Simulation summary

Compound	Symmetry	Case	Functional	Remark	Result
CaMg4Au2	P42/mnm	neutral Mg vacancy, 28-atom cell	DFT (PBEsol)	-	density of states within about 0.4 eV of the Fermi level 0.423 states/eV per atom
Pt4Pd3	Immm	neutral Pd vacancy (next to 6 Pd and 6 Pt), 35-atom cell	r²SCAN+SOC	-	density of states within about 0.4 eV of the Fermi level 1.428 states/eV per atom
MnFe8	I4/mmm, No. 139	-	DFT (PBEsol)	-	net moment 1.95 μB per atom
SnGeIn4Se8	R3m, No. 160	neutral V_In defect (6-fold site), 28-atom cell, from the pure elements	hybrid DFT (HSE06)	doubtful: it includes the strain energy of another functional's geometry	defect formation energy 1.09 eV